Calculated properties

Calculations on YTlNa2F8 (space group Pmmm) with DFT (r2SCAN) yield a Na-site Vzz of -0.25 ×10²¹ V/m², a ηQ(Na) of 0.11, a magnitude of the Na quadrupole coupling constant of 0.618 MHz, a position of the highest-frequency peak in the sodium NQR spectrum of 0.310 MHz, a Tl-site Vzz of 3.31 ×10²¹ V/m² and a ηQ(Tl) of 0.02.
With DFT (r2SCAN), we obtain for Zn2Cu4VTi (space group P4/mmm) a Bader volume averaged over Ti sites of 10.1 Å3, a Bader volume averaged over V sites of 10.8 Å3, a Bader volume averaged over Cu sites of 14.0 Å3 and a Bader volume averaged over Zn sites of 13.0 Å3.